According to r2SCAN with HSE06 band edges, the point defect Al_Zn in Cu2ZnSiSe2S2 (C2, monoclinic) (at the chemical potential limit most favorable to the defect) (remark: further charges may be stable) has a formation energy for E_F in the middle of the band gap of 0.94 eV.
According to hybrid DFT (HSE06), the Y_Al–O_N center in AlN (remark: shallow levels aren't counted) has an upper limit of the stable charge-state range of 1 e and a lowest stable charge state q_min of -1 e.
According to DFT (r2SCAN), the (001) surface of Ta5Ge3 (I4/mcm) (ending in 2 Ta over Ge) has a work function φ of 4.06 eV.
According to r2SCAN+rVV10 with HSE06 band edges, the point defect V_Sb in Cd2Sn2SbP3 (C2, monoclinic) (remark: further charges may be stable) has a number of unpaired spins in charge state 0 of 1 and a number of unpaired spins in charge state -1 of 0.00.